According to EAM (force field), CoNi (Fd-3m) has an energy difference ΔE with respect to the R-3m ordered configuration of 33.13 meV atom⁻¹. At the DFT (r2SCAN) level, beta-potassium bismuth disulfide (ordered, space group P2/m, 50% unlike pairs) shows an energy difference ΔE with respect to the R-3m ordered configuration of 0.000 meV atom⁻¹. At the revPBE level, ordered SnS0.5Se0.5 (Fd-3m, #227) shows an energy difference ΔE with respect to the R-3m ordered configuration of -0.009 meV atom⁻¹. According to PBE+D3(BJ), ordered AgCl0.5Br0.5 (P4/mmm, #123) (remark: doubtful: it includes the strain energy of another functional's geometry) has an energy difference ΔE with respect to the R-3m ordered configuration of 4.867 meV atom⁻¹. According to MACE-MPA-0 (machine-learned potential), beta-cobalt monoaluminide has an energy difference ΔE with respect to the R-3m ordered configuration of -348.2 meV atom⁻¹. According to PET-MAD-S 1.6 (machine-learned potential), Zr2CN (P4/mmm, #123) has an energy difference ΔE with respect to the R-3m ordered configuration of 17.34 meV atom⁻¹. At the SevenNet-0 (machine-learned potential) level, CoNiSi4 (Fd-3m, #227) shows an energy difference ΔE with respect to the R-3m ordered configuration of -0.138 meV atom⁻¹. According to MACE-MPA-0 (machine-learned potential), PbSnS2 (P4/mmm, #123) has an energy difference ΔE with respect to the R-3m ordered configuration of 0.843 meV atom⁻¹. At the HSE03 level, ordered PbS0.5Se0.5 (Imma, #74) (remark: doubtful: it includes the strain energy of another functional's geometry) shows an energy difference ΔE with respect to the R-3m ordered configuration of 4.244 meV atom⁻¹. At the PBE+D4 level, MgAl (P4/mmm, #123) (remark: doubtful: it includes the strain energy of another functional's geometry) shows an energy difference ΔE with respect to the R-3m ordered configuration of -29.73 meV atom⁻¹. According to DFT-PBE, ordered Sc0.5Ga0.5N (Fd-3m, #227) (remark: doubtful: it includes the strain energy of another functional's geometry) has an energy difference ΔE with respect to the R-3m ordered configuration of 5.418 meV atom⁻¹. At the EAM (force field) level, PdAu (Fd-3m) shows an energy difference ΔE with respect to the R-3m ordered configuration of 0.148 meV atom⁻¹. At the DFT-PBE level, TiTaC2 (Fd-3m) (remark: doubtful: it includes the strain energy of another functional's geometry) shows an energy difference ΔE with respect to the R-3m ordered configuration of 0.081 meV atom⁻¹. At the DFT (r2SCAN) level, RhCo (Imma, #74) (remark: doubtful: it includes the strain energy of another functional's geometry) shows an energy difference ΔE with respect to the R-3m ordered configuration of 223.2 meV atom⁻¹. At the DFT-PBE level, lithium metagallate (LiGaO2) (Fd-3m, #227) (remark: doubtful: it includes the strain energy of another functional's geometry) shows an energy difference ΔE with respect to the R-3m ordered configuration of 1.854 meV atom⁻¹.